| Compound | Case | Method | Ru–O bond length [Å] | min. Ru-Ru bond distance [Å] | d_max(Ru–Ru) [Å] | Ru–Mo bond length to the adsorbate [Å] |
|---|---|---|---|---|---|---|
| Ru(0001) with a quarter monolayer of atomic oxygen adsorbed at hcp hollows in a (2×2) arrangement | surface Ru atom (bonded to O and 9 Ru, and to Mo of the adsorbate; 1.3 Å below the adsorbate-free surface's top heavy atom) beside intact adsorbed Mo(NtBu)2(NMe2)2, coverage 0.57 per nm² | r2SCAN+rVV10 | 2.06 | 2.51 | 2.74 | 2.64 |